Calculated properties

rhombohedral Au3KRb2As2 [R-3m, No. 166] by r²SCAN+rVV10 => magnetic moment 0.00 μB per atom
Al2VO4(PO4) [P1] by r2SCAN meta-GGA => magnetic moment 0.00 μB per atom
rhombohedral CsAlC2O6 [R-3, No. 148] by HSE06 hybrid DFT => magnetic moment 0.00 μB per atom
monoclinic AlZnLiO3 [C2/m, No. 12] by HSE06 hybrid DFT => magnetic moment 0.00 μB per atom
tetragonal RuMgGe [P4/nmm, No. 129] by r2SCAN meta-GGA => magnetic moment 0.00 μB per atom
tetragonal InRuY2 [P4/mmm, No. 123] by r2SCAN meta-GGA => magnetic moment 0.00 μB per atom
trigonal PdK2F6 [P-3m1, No. 164] by r²SCAN+rVV10 => magnetic moment 0.00 μB per atom
α-K2Te2 by r²SCAN+rVV10 => magnetic moment 0.00 μB per atom
ZrTiAs [I4/mmm] by r²SCAN+rVV10 => magnetic moment 0.00 μB per atom
orthorhombic ScAgSrS3 [Cmcm, No. 63] by DFT (PBEsol) => magnetic moment 0.00 μB per atom
trigonal Zn4Rb2As3H [P-3m1, No. 164] by r²SCAN+D3 => magnetic moment 0.00 μB per atom
orthorhombic Y3Si3F2 [Cmcm, No. 63] by r²SCAN+rVV10 => magnetic moment 0.00 μB per atom